DFT results

* PtNb$_2$S$_4$Se$_2$ (space group No. 12): GFN1-xTB (tight binding) density of states N(E) averaged over approximately E$_F$ ± 0.4 eV 0.456 states/eV per atom
* Ca2Pd3Si (space group R-3m), neutral Ca-on-Pd antisite, 24-atom cell: GGA-PBEsol density of states N(E) averaged over approximately E$_F$ ± 0.4 eV 0.419 states/eV per atom